DFT results

Calculations on the sodium gold molybdenum oxide Na$_{15}$AuMo$_{8}$O$_{32}$ (space group C2/m) with r2SCAN yield a density of 4.00 g/cm³, an energy above competing phases of 26 meV/atom and a cohesive energy of 4.93 eV/atom. With r2SCAN, we obtain for the (100) face of Zn$_{2}$MgRb$_{2}$Si$_{2}$H$_{10}$ (space group P$\bar{1}$) a surface energy of 0.11 J/m². With DD-RSH-CAM with spin-orbit coupling, we obtain for Be$_{2}$Bi$_{2}$SiO$_{7}$ (space group P$\bar{4}$2$_{1}$m) a calculated band gap of 3.77 eV. Calculations on the (001) face of Sn$_{4}$Ca$_{12}$NaSbTe$_{18}$ (space group P4mm) with r2SCAN yield a surface energy of 0.31 J/m². With r2SCAN, we obtain for AgAu3Sc4O8 (space group P2/m) an energy of formation of -2.46 eV per atom. With r2SCAN+rVV10, we obtain for Mg$_{32}$OTe$_{31}$ (space group P$\bar{4}$3m) a volume of 32.4 Å³ per atom. Calculations on CdMgBi$_{2}$CaI$_{2}$Br$_{10}$ (space group C2) (gap: G0W0, wavelength: 589, thickness: 500) with r2SCAN with spin-orbit coupling, by independent particles and with the shift to G0W0's gap, where absorption reaches 1 per μm (remark: by direct transitions alone, 0.14 eV above the indirect gap) yield a photon energy at which absorption reaches 1 per μm with spin-orbit coupling of 3.35 eV. Calculations on the (0001) surface of B6O3N4 (space group P31m) (another cut) with r2SCAN yield a surface energy of 0.06 J/m².